Simulation summary

formula & space group & system & functional & remark & substitution energy [eV] \\
\hline
SrBi2O4 & C2/m & Na-on-Sr substitution, site fraction 1/4 & rev-vdW-DF2 & doubtful: it includes the strain energy of another functional's geometry & 4.89 \\
ScTlGeBr6 & P312 & Pb-on-Tl substitution, site fraction 1/6 & PET-OMat-S+D3(BJ) (machine-learned potential) & - & 0.55 \\
RuRh5Al6 & Immm & Ge-on-Al substitution (next to 6 Rh and 2 Ru), site fraction 1/12 & r2SCAN & doubtful & 1.73 \\
BiNbO4 & P-1 & Sc substituting for Nb (site 1 of 2), 1 in 4 & SevenNet-0 (machine-learned potential) & - & 1.05 \\
UFeSi & Pnma & Co substituting for Fe, 1 in 8 & LDA & doubtful: it includes the strain energy of another functional's geometry & -0.03 \\
In2GaP2Sb & Cm & Zn-on-In substitution (next to 3 P and 1 Sb), site fraction 1/12 & PET-MAD-S 1.6 (machine-learned potential) & - & 0.07 \\
Hf2Ge & I4/mcm & Y-on-Hf substitution, site fraction 1/16 & SevenNet-l3i5 (machine-learned potential) & - & 0.32 \\
CrHfCN & P4/mmm & Si-on-C substitution, site fraction 1/8 & r2SCAN & doubtful: it includes the strain energy of another functional's geometry & 4.43 \\